## Yb3Ga8 (Immm)
r2SCAN meta-GGA results
gallium 4p occupation number per atom: 2.2
barycentre of the filled part of the Ga 4p band referenced to the Fermi energy: -3.35 eV

## C10H9Cl2N3O5 (No. 2)
r2SCAN + SOC results
SOC-corrected r2SCAN band gap: 1.28 eV

## CaTe2F10 (No. 15)
r2SCAN+rVV10 results
average Bader charge of Ca: 1.75 e
average Bader charge of Te: 2.79 e
average Bader charge of F: -0.73 e

## RbLi2BiI6 (No. 148)
HSE06 hybrid DFT results
calculated band gap: 3.68 eV

## La3Tl2Sn5 (No. 65)
r2SCAN meta-GGA results
lanthanum 5d occupation number per atom: 2.3
barycentre of the filled part of the La 5d band referenced to the Fermi energy: -2.24 eV
lanthanum 4f occupation number per atom: 0.2
barycentre of the filled part of the La 4f band referenced to the Fermi energy: -1.20 eV
thallium 6s occupation number per atom: 1.5
barycentre of the filled part of the Tl 6s band referenced to the Fermi energy: -6.26 eV

## CuAgGa (No. 12)
r2SCAN meta-GGA results
principal component of the electric field gradient at the copper site: -0.99 ×10²¹ V/m²
η_Q(Cu): 0.41
magnitude of e²qQ/h at the Cu site: 5.26 MHz
highest pure quadrupole resonance frequency of copper: 2.70 MHz
principal component of the electric field gradient at the silver site: -3.87 ×10²¹ V/m²
η_Q(Ag): 0.54

## Sc6InAl5 (No. 71)
r2SCAN meta-GGA results
mean atoms-in-molecules (AIM) basin volume for Sc: 12.8 Å3
mean atoms-in-molecules (AIM) basin volume for In: 28.8 Å3
mean atoms-in-molecules (AIM) basin volume for Al: 26.2 Å3

## Rb2Cr2UTe6 (No. 12)
r2SCAN+rVV10 results
b-axis hole effective mass: 0.50 m_e
m_h* along a: 4.0 m_e

## CsCeIn2Br6 (No. 146)
r2SCAN+U results
Ce–Br nearest-neighbor distance: 2.91 Å
In–Br nearest-neighbor distance: 3.23 Å
Cs–Br nearest-neighbor distance: 3.56 Å

## Sm3Ni6Ga2 (No. 229)
r2SCAN meta-GGA results
magnitude of e²qQ/h at the Ga site: 14.6 MHz
highest pure quadrupole resonance frequency of gallium: 7.28 MHz

## SrCuAg (No. 187)
r2SCAN meta-GGA results
energy width ΔE of the hyperbolic window: 0.00 eV
avg. Im ε_inter for λ from 800 to 2500 nm: 18

## La2CoAl4Ge2 (No. 139)
r2SCAN meta-GGA results
average Bader charge of La: 1.24 e
average Bader charge of Co: -3.95 e
average Bader charge of Al: 1.37 e
average Bader charge of Ge: -2.00 e

## Cu8O7 (No. 119)
r2SCAN+U results
copper 3d occupation number per atom: 9.4
barycentre of the filled part of the Cu 3d band referenced to the Fermi energy: -4.43 eV
oxygen 2p occupation number per atom: 5.1
barycentre of the filled part of the O 2p band referenced to the Fermi energy: -4.84 eV

## Sc6Cu5Al (No. 65)
r2SCAN meta-GGA results
energy width ΔE of the hyperbolic window: 0.00 eV
avg. Im ε_inter for λ from 800 to 2500 nm: 25

## CsTl2NbF8 (No. 10)
r2SCAN meta-GGA results
CBM effective mass: 26.00 m_e

## AlSnBrCl4 (No. 12)
r2SCAN+rVV10 results
b-axis hole effective mass: 0.74 m_e
hole effective mass at 9° from the c axis: 1.5 m_e
hole effective mass at 9° from the a* axis: 3.6 m_e